Computed values

- TiTaSi4 in Amm2, neutral Ti vacancy, 30-atom cell: DFT-PBEsol D(E) averaged from about 0.4 eV below to about 0.4 eV above EF 0.336 states/eV per atom
- Pb6SSe5 in P2/m: DFT-PBEsol (remark: doubtful: it includes the strain energy of another functional's geometry) ΔEf -0.52 eV per atom
- C15 CaAl2 in Fd-3m, neutral Al-on-Ca antisite, 24-atom cell: DFT (LDA) D(E) averaged from about 0.4 eV below to about 0.4 eV above EF 0.498 states/eV per atom
- Mg-Pb compound MgPb in #51: r2SCAN+rVV10 (remark: doubtful: the k-mesh, or the interpolation on it, may be too coarse) D(E) averaged from about 0.2 eV below to about 0.2 eV above EF 0.370 states/eV per atom